DFT results

DFT-PBEsol predicts that RuRh in P4/mmm has a near-Fermi-level density of states (DOS, window half-width ≈ 0.4 eV) of 1.084 states/eV per atom, a GH of 202.7 GPa, a Hill-averaged Young's modulus of 502.7 GPa, a maximum zone-centre phonon frequency ω_max of the modelled cell of 212.6 1/cm, a Hill-averaged Poisson ratio of 0.240 and a longitudinal sound velocity vl (polycrystalline) of 6.851 km/s. DFT-r2SCAN gives Ba₄Sc₄As₃P in I4mm a near-Fermi-level density of states (DOS, window half-width ≈ 0.4 eV) of 0.884 states/eV per atom, a maximum zone-centre phonon frequency ω_max of the modelled cell of 297.1 1/cm and a BaScAs–BaScP mixing energy (P4/nmm endmembers as reference) of 1.048 meV atom⁻¹. DFT-HSE06 predicts that Ca₆AgAuSn₄ in I4/mmm has a near-Fermi-level density of states (DOS, window half-width ≈ 0.4 eV) of 0.400 states/eV per atom. r²SCAN+rVV10 gives Sr₂Ni₄SiGe₃ in Amm2 a near-Fermi-level density of states (DOS, window half-width ≈ 0.4 eV) of 0.595 states/eV per atom and a SrNi₂Si₂–SrNi₂Ge₂ mixing energy (I4/mmm endmembers as reference) of -2.076 meV atom⁻¹. DFT-PBEsol gives Ba₂MgAgAu₄Zn₄ in C2/m a near-Fermi-level density of states (DOS, window half-width ≈ 0.4 eV) of 0.425 states/eV per atom, a GH of 24.22 GPa, a Hill-averaged Young's modulus of 64.70 GPa, a Hill-averaged Poisson ratio of 0.336, a longitudinal sound velocity vl (polycrystalline) of 3.238 km/s and a transverse acoustic velocity vT in polycrystalline form of 1.611 km/s. AM05 predicts that Ti₄Nb₃MoN₄ in I4mm has a near-Fermi-level density of states (DOS, window half-width ≈ 0.4 eV) of 0.561 states/eV per atom. r²SCAN+rVV10 predicts that FeIr₃ in P2/m has a near-Fermi-level density of states (DOS, window half-width ≈ 0.4 eV) of 0.808 states/eV per atom and a highest spin magnetic moment among all atomic sites of 3.256 μB. DFT-PBEsol predicts that Ti₃Mo₃C₄N₂ in P4mm (on the lattice of Ti3Ta3C4N2) has a near-Fermi-level density of states (DOS, window half-width ≈ 0.4 eV) of 0.501 states/eV per atom.